First-principles data

tetragonal nickel gallium germanide (Ni₅Ga₂Ge) (space group I4/mmm) / r2SCAN / field gradient Vzz (Ga) -4.52 ×10²¹ V/m² / field gradient's asymmetry (Ga) 0.00 / quadrupole coupling size (Ga) 18.7 MHz / highest NQR line (Ga) 9.34 MHz / field gradient Vzz (Ge) 0.33 ×10²¹ V/m² / field gradient's asymmetry (Ge) 0.00
monoclinic CoPO₄·H₂O (space group C2/c) / r2SCAN+U / field gradient Vzz (Co) 11.1 ×10²¹ V/m² / field gradient's asymmetry (Co) 0.78 / quadrupole coupling size (Co) 113 MHz / highest NQR line (Co) 22.6 MHz / field gradient Vzz (H) 2.42 ×10²¹ V/m² / field gradient's asymmetry (H) 0.07
tetragonal magnesium cadmium manganese chloride (MgCdMnCl₆) (space group P4₂nm) / r2SCAN+U / field gradient Vzz (Mn) 1.38 ×10²¹ V/m² / field gradient's asymmetry (Mn) 0.76 / quadrupole coupling size (Mn) 11.0 MHz / highest NQR line (Mn) 3.03 MHz
C12H10BrCuN6 (space group P-1) / r2SCAN+rVV10 / field gradient Vzz (Cu) 5.75 ×10²¹ V/m² / field gradient's asymmetry (Cu) 0.21 / quadrupole coupling size (Cu) 30.6 MHz / highest NQR line (Cu) 15.4 MHz / field gradient Vzz (Br) 10.5 ×10²¹ V/m² / field gradient's asymmetry (Br) 0.81
BaNd2Ti3O10 (space group Cmcm) / r2SCAN / field gradient Vzz (Ba) -17.7 ×10²¹ V/m² / field gradient's asymmetry (Ba) 0.32 / quadrupole coupling size (Ba) 101 MHz / highest NQR line (Ba) 51.4 MHz
monoclinic CaSnP₄O₁₂ (space group C2/c) / r2SCAN / field gradient Vzz (Ca) 1.22 ×10²¹ V/m² / field gradient's asymmetry (Ca) 0.86 / quadrupole coupling size (Ca) 1.20 MHz / highest NQR line (Ca) 0.238 MHz / field gradient Vzz (Sn) -1.76 ×10²¹ V/m² / field gradient's asymmetry (Sn) 0.90
tetragonal CuFeAtO₆ (space group P4₂nm) / r2SCAN+U / field gradient Vzz (Cu) -5.59 ×10²¹ V/m² / field gradient's asymmetry (Cu) 0.12 / quadrupole coupling size (Cu) 29.7 MHz / highest NQR line (Cu) 14.9 MHz / field gradient Vzz (Fe) 2.43 ×10²¹ V/m² / field gradient's asymmetry (Fe) 0.91
Rh2GaAl8 (space group C2/m) / r2SCAN / field gradient Vzz (Rh) -2.45 ×10²¹ V/m² / field gradient's asymmetry (Rh) 0.60 / field gradient Vzz (Ga) -3.82 ×10²¹ V/m² / field gradient's asymmetry (Ga) 0.57 / quadrupole coupling size (Ga) 15.8 MHz / highest NQR line (Ga) 8.32 MHz
rhombohedral barium molybdenum oxide (Ba₃MoO₆) (space group R3̄) / r2SCAN / field gradient Vzz (Ba) 5.99 ×10²¹ V/m² / field gradient's asymmetry (Ba) 0.77 / quadrupole coupling size (Ba) 34.2 MHz / highest NQR line (Ba) 18.7 MHz
triclinic Tl₂NiAsF₆ (space group P1̄) / r2SCAN+U / field gradient Vzz (As) -42.9 ×10²¹ V/m² / field gradient's asymmetry (As) 0.01 / quadrupole coupling size (As) 323 MHz / highest NQR line (As) 161 MHz
monoclinic intermetallic Ca₃Mg₂In₄ (space group C2/m) / r2SCAN / field gradient Vzz (Mg) 2.20 ×10²¹ V/m² / field gradient's asymmetry (Mg) 0.07 / quadrupole coupling size (Mg) 10.6 MHz / highest NQR line (Mg) 3.17 MHz
orthorhombic intermetallic Y₃CuZn₂ (space group Cmmm) / r2SCAN / field gradient Vzz (Cu) -0.65 ×10²¹ V/m² / field gradient's asymmetry (Cu) 0.01 / quadrupole coupling size (Cu) 3.48 MHz / highest NQR line (Cu) 1.74 MHz / field gradient Vzz (Zn) 0.12 ×10²¹ V/m² / field gradient's asymmetry (Zn) 0.95